First-principles data

Crystal	Symmetry	Case	Theory	Remark	Result
Sn2MnLa6S14	P3	at 600 K	r2SCAN	-	single-grain lattice thermal conductivity κl (a axis, 100 nm grain) 0.66 W m-1 K-1; lattice thermal conductivity along the b axis within a single 100 nm grain 0.66 W m-1 K-1; phonon thermal conductivity in the c direction inside one 100 nm grain 0.71 W m-1 K-1
ZnPr2BaO5	I4/mcm	at 600 K	r2SCAN	-	cubic anharmonic force as a percentage of the harmonic force at classical thermal displacements 22; Γ_4ph as a percentage of Γ_total for heat-carrying phonons 17; percentage contribution of tunneling to thermal conductivity 35
Bi2Ca2Ba2Se	I4/mmm	-	r2SCAN+rVV10	without LO-TO splitting	highest Γ-point phonon frequency 336 cm^-1
AlGaSr2Se5	Cmc21	-	r2SCAN+rVV10	-	maximum phonon frequency 356 cm^-1; highest zone-centre LO frequency 355 cm^-1; average phonon frequency ⟨ω⟩ 148 cm^-1; Debye temp. (from avg. phonon frequency) 284 K; largest gap in the phonon spectrum 7 cm^-1; zero-point energy 27.5 meV/atom